r2SCAN+D3(BJ)-ATM+SOC run on ScHf4N5 (R-3m, #166), neutral N-site vacancy (VN) (site 2 of 3), 30-atom cell, μ_i = μ_i(pure element) (remark: doubtful: it includes the strain energy of another functional's geometry) finished: formation energy E_f = 3.72 eV
DFT (PBEsol) run on Hf3Ta4C7 (P1), neutral C vacancy (site 5 of 7), 42-atom cell, from the pure elements (remark: doubtful: it relaxed to a cell whose proportions differ from the given one's by over 8%) finished: formation energy E_f = 1.13 eV
TM run on InGaAl2P4 (I-4, #82), neutral interstitial P (P_{i}), 32-atom cell, μ_i = μ_i(pure element) (remark: doubtful: it includes the strain energy of another functional's geometry) finished: formation energy E_f = 2.98 eV
hybrid DFT (HSE06) run on KTiS2 (R3m, #160), neutral K-site vacancy (VK), 28-atom cell, μ_i = μ_i(pure element) (remark: doubtful: it includes the strain energy of another functional's geometry) finished: formation energy E_f = 0.31 eV
BEEF-vdW run on Be17Ta2 (R-3m, #166), neutral Be-site vacancy (VBe) (10-fold site), 38-site supercell, μ_Ta at the Ta-rich limit (remark: doubtful: it includes the strain energy of another functional's geometry) finished: formation energy E_f = 1.30 eV
DFT (PBEsol) run on Cd4Hg2Se5Te (Cm, #8), neutral Cd-site vacancy (VCd) (site 2 of 4), 36-atom cell, μ_i = μ_i(pure element) finished: formation energy E_f = 2.79 eV
PET-OMat-S (machine-learned potential) run on Fe3Co4Ga (P4/mmm, #123), neutral Fe-site vacancy (VFe) (site 3 of 3), 32-atom cell, μ_i = μ_i(pure element) finished: formation energy E_f = 2.07 eV
hybrid DFT (HSE06) run on HfV6Ga6 (Immm), neutral Ga vacancy (7-fold site), 26-atom cell, from the pure elements (remark: doubtful: it includes the strain energy of another functional's geometry) finished: formation energy E_f = 2.75 eV
SevenNet-l3i5 (machine-learned potential) run on Ni7B3 (P63mc, #186), neutral C interstitial (C_{i}), 40-site supercell, μ_Ni at the Ni-rich limit finished: formation energy E_f = 2.21 eV
hybrid DFT (HSE06) run on Ta4B3Sn (P63/mmc, #194), neutral Ta-site vacancy (VTa) (6-fold site), 48-atom cell, μ_i = μ_i(pure element) (remark: doubtful: it includes the strain energy of another functional's geometry) finished: formation energy E_f = 8.12 eV
DFT (PBEsol) run on CuInSn2 (P4/mmm), neutral Sn-on-Cu antisite, 32-atom cell, from the pure elements finished: formation energy E_f = 0.76 eV
hybrid DFT (HSE06) run on Mg14InBi (P4/mmm, #123), neutral interstitial Mg (Mg_{i}), 32-atom cell, μ_i = μ_i(pure element) (remark: doubtful: it includes the strain energy of another functional's geometry) finished: formation energy E_f = 1.99 eV
SevenNet-0 (machine-learned potential) run on MnRuIrGa (R3m, #160), neutral Ru on the Ga site (RuGa), 32-atom cell, μ_i = μ_i(pure element) (remark: doubtful) finished: formation energy E_f = 1.84 eV
SevenNet-0 (machine-learned potential) run on ordered HfSe1.75Te0.25 (P3m1, #156), neutral Se-site vacancy (VSe) (site 7 of 7), 36-atom cell, μ_i = μ_i(pure element) (remark: doubtful: it includes the strain energy of another functional's geometry) finished: formation energy E_f = 2.85 eV
DFT (r2SCAN) run on Zr3NiCu2Al3 (P31m, #157), neutral Cu on the Zr site (CuZr), 27-atom cell, μ_i = μ_i(pure element) finished: formation energy E_f = 2.43 eV
SOGGA run on Ni6ZnAl8 (R-3, #148), neutral Ni on the Al site (NiAl) (6-fold site), 60-atom cell, μ_i = μ_i(pure element) (remark: doubtful: it includes the strain energy of another functional's geometry) finished: formation energy E_f = 1.72 eV
r2SCAN+rVV10 run on In5Ga3P3As5 (Pmm2, #25), neutral In-site vacancy (VIn) (next to 3 As and 1 P), 32-atom cell, μ_i = μ_i(pure element) finished: formation energy E_f = 3.83 eV
r2SCAN+rVV10 run on Ta3VN4 (P-6m2, #187), neutral Ta on the vanadium site (Ta_{V}), 32-atom cell, μ_i = μ_i(pure element) (remark: doubtful: it includes the strain energy of another functional's geometry) finished: formation energy E_f = -0.26 eV
DFT (PBEsol) run on Rb3TaS2Se2 (Fmm2, #42), neutral Se-site vacancy (VSe), 32-atom cell, μ_i = μ_i(pure element) finished: formation energy E_f = 3.88 eV
hybrid DFT (HSE06) run on VMo6 (R-3m, #166), neutral vanadium-site vacancy (v_{V}), 28-site supercell, μ_Mo at the Mo-rich limit (remark: doubtful: it includes the strain energy of another functional's geometry) finished: formation energy E_f = 3.95 eV
optPBE-vdW run on Ag2HgSe2 (C2/m, #12), neutral Se-site vacancy (VSe), 35-atom cell, μ_i = μ_i(pure element) (remark: doubtful: it includes the strain energy of another functional's geometry) finished: formation energy E_f = 1.15 eV
hybrid DFT (HSE06) run on ZnMnSiO5 (P-1, #2), neutral Mn on the Zn site (MnZn), 32-atom cell, μ_i = μ_i(pure element) (remark: not the ground state; doubtful: it includes the strain energy of another functional's geometry) finished: formation energy E_f = -1.05 eV
DFT (r2SCAN) run on WMnPd14 (P4/mmm), neutral Mn-on-Pd antisite (site 1 of 5), 32-atom cell, from the pure elements finished: formation energy E_f = -1.42 eV
WC run on MgZn3SSe3 (Cm, #8), neutral Mg on the Zn site (MgZn) (site 1 of 3), 32-atom cell, μ_i = μ_i(pure element) (remark: doubtful: it includes the strain energy of another functional's geometry) finished: formation energy E_f = -1.29 eV